Task: estimate the GFN1-xTB (tight binding) result for zinc-blende SiC (-3% equibiaxial strain in (110)).
Answer: E<sub>strain</sub> 30.65 meV atom⁻¹ and half-trace of the in-plane stress tensor (compression negative) -15.02 GPa

Q: What does MACE-MPA-0 (machine-learned potential) give for RuAl<sub>2</sub>B<sub>6</sub> (R-3m, No. 166)?
A: The K<sub>0</sub> is 235 GPa.

Task: estimate the GGA-PBEsol result for GeScSb<sub>3</sub>S<sub>7</sub> (P3m1, No. 156) (-2% uniaxial strain parallel to [0001]) (remark: doubtful: it includes the strain energy of another functional's geometry).
Answer: E<sub>strain</sub> -1.548 meV atom⁻¹

Task: estimate the PBE+D3(BJ) result for CsCuF<sub>2</sub> (R-3m, No. 166) (remark: doubtful).
Answer: hole effective mass m<sub>h</sub>* harmonically averaged over directions 4.389 m_0